Simulation summary

| compound | space group | theory | remark | mixing energy relative to Pb3ZnSTe3 and Pb3ZnSSe3 in the Amm2 structure [meV per atom] |
|---|---|---|---|---|
| Pb3ZnSTeSe2 | No. 38 | PET-OMAD-S (machine-learned potential) | doubtful: the cell and its end members may not have kept one structure | 28.86 |